Computed values

| Compound | Symmetry | Case | Theory | Remark | Electron effective mass [m_e] |
|---|---|---|---|---|---|
| Nb$_{4}$Ir$_{4}$Ga$_{2}$BiSb | I$\bar{4}$ | - | DFT (r2SCAN) | doubtful | 0.27 |
| Hf2Zr2SnS10 | C2/m | sheet, 1 layer | DFT (r2SCAN) | - | 0.46 |
| Cr$_{2}$AsPS$_{8}$ | Cm | - | DFT (r2SCAN) | doubtful | 0.59 |
| In$_{2}$Ga$_{4}$Te$_{3}$Se$_{3}$ | Cm | 2D slab, thickness of 2 layers | r2SCAN+D3(BJ) | - | 0.25 |
| ordered Cs$_{0.5}$Rb$_{0.5}$SrSb | P4mm | - | DFT-PBEsol | - | 0.22 |
| Al$_{2}$S$_{2}$Se | C2/m | 2D slab, 1-layer slab | HISS | - | 0.67 |
| CuCdGaS$_{3}$ | Cm | - | r2SCAN+SOC | - | 0.14 |
| Be3ZnTe2S2 | Cmm2 | - | WC | - | 0.31 |